Calculated properties

Co1 Si2 [Fm-3m], substitutional Rh impurity at the Co site by PBEsol (remark: not checked against measurements) → relative formation energy of Rh (most stable site = 0) under extreme Co-rich conditions, at which a native defect forms at no energy cost 0.00 eV, relative formation energy of Rh (most stable site = 0) under extreme Si-rich conditions, at which a native defect forms at no energy cost 0.00 eV, ΔEf relative to the most stable Rh site (midpoint chemical potentials) 0.00 eV
CoSi [P213], Rh on Co's site by r2SCAN (remark: not checked against measurements) → relative formation energy of Rh (most stable site = 0) under extreme Co-rich conditions, at which a native defect forms at no energy cost 0.00 eV, relative formation energy of Rh (most stable site = 0) under extreme Si-rich conditions, at which a native defect forms at no energy cost 0.00 eV, ΔEf relative to the most stable Rh site (midpoint chemical potentials) 0.00 eV